Simulation summary

Task: estimate the DFT (r2SCAN) result for TiPt7BeSi (I4mm, #107).
Answer: blueshift of the highest-frequency Raman-active mode under 1% linear compression 28.7 1/cm

Q: What does DFT (r2SCAN) give for CaY6O6N2 (Fm-3m, #225)?
A: The V/N is 15 Å³ per atom.